Calculated properties

NaCl (P63/mmc), started as wurtzite
functional: PET-OMat-S+D3(BJ) (machine-learned potential)
energy difference ΔE vs. the rock salt (B1) structure: 76.40 meV atom⁻¹

germanium monosulfide (P6₃/mmc, no. 194)
functional: r2SCAN
remark: doubtful: it includes the strain energy of another functional's geometry
energy difference ΔE vs. the rock salt (B1) structure: 99.74 meV atom⁻¹

SnTe (Pm-3m)
functional: AM05
remark: doubtful: it includes the strain energy of another functional's geometry
energy difference ΔE vs. the rock salt (B1) structure: 204.4 meV atom⁻¹

lutetium monoselenide (F4̄3m, no. 216)
functional: BLYP
remark: doubtful: it includes the strain energy of another functional's geometry
energy difference ΔE vs. the rock salt (B1) structure: 199.6 meV atom⁻¹

AgCl (Pm-3m)
functional: PBE
remark: doubtful: it includes the strain energy of another functional's geometry
energy difference ΔE vs. the rock salt (B1) structure: 139.7 meV atom⁻¹

LiCl (P63mc)
functional: SCAN
energy difference ΔE vs. the rock salt (B1) structure: 12.86 meV atom⁻¹

h-MgO (P63/mmc)
functional: PBE
remark: doubtful: it includes the strain energy of another functional's geometry
energy difference ΔE vs. the rock salt (B1) structure: 35.44 meV atom⁻¹

alpha-germanium telluride
functional: PET-OMat-S (machine-learned potential)
remark: doubtful: it includes the strain energy of another functional's geometry
energy difference ΔE vs. the rock salt (B1) structure: -21.71 meV atom⁻¹

NiAs-type MgSe (P63/mmc)
functional: rSCAN
energy difference ΔE vs. the rock salt (B1) structure: 10.20 meV atom⁻¹

ScAs (F-43m)
functional: PBEsol
energy difference ΔE vs. the rock salt (B1) structure: 602.0 meV atom⁻¹

lead selenide (F4̄3m, no. 216)
functional: LDA
energy difference ΔE vs. the rock salt (B1) structure: 322.2 meV atom⁻¹

barium sulfide (F4̄3m, no. 216)
functional: PBE+D3(BJ)
remark: doubtful: it includes the strain energy of another functional's geometry
energy difference ΔE vs. the rock salt (B1) structure: 311.3 meV atom⁻¹

AsTe (P6₃/mmc, no. 194), initialized in the NiAs-type phase
functional: r2SCAN+D3(BJ)
remark: doubtful
energy difference ΔE vs. the rock salt (B1) structure: 114.9 meV atom⁻¹

GeSe (F-43m)
functional: revTPSS
remark: doubtful: it includes the strain energy of another functional's geometry
energy difference ΔE vs. the rock salt (B1) structure: 335.5 meV atom⁻¹

VN (P63mc)
functional: r2SCAN
remark: doubtful: it includes the strain energy of another functional's geometry
energy difference ΔE vs. the rock salt (B1) structure: 183.8 meV atom⁻¹

scandium nitride (P6₃/mmc, no. 194), initialized in the NiAs-type phase
functional: PBEsol
energy difference ΔE vs. the rock salt (B1) structure: 350.5 meV atom⁻¹